First-principles data

| Formula | Symmetry | Functional | Result |
|---|---|---|---|
| PtAu2 | I4/mmm | r²SCAN | real part of the dielectric constant at a wavelength of 633 nm -10; ε″(633 nm) 18 |
| C₂₆H₃₂N₂O₁₃ | C2, #5 | r2SCAN+rVV10 | mh* along b 5.2 m0 |
| Cs₃SnPS₇ | P-1, #2 | r2SCAN+rVV10 | electron DOS effective mass 1.9 m0; effective DOS Nc (T = 300 K) 6.3e+19 cm^-3; CB1–CB2 separation 0.26 eV; mh* 8.6 m0; mdh* 6.5 m0; effective DOS Nv (T = 300 K) 4.1e+20 cm^-3 |
| Y6SbAs2S3 | C2/m | r²SCAN | width of the energy range where the principal components of Re ε differ in sign 0.00 eV; mean ε2 over 800–2500 nm (interband only, no Drude term) 6.1 |